We ran r²SCAN on a defect pair of a Ge substitutional on Si and antisite Si on the N sublattice in β-silicon nitride (charge +2, Cs symmetry) and found that its mean distance from Si to 3 N neighbours (for the defect's Si) is 1.703 Å and its net spin moment is 1 μB.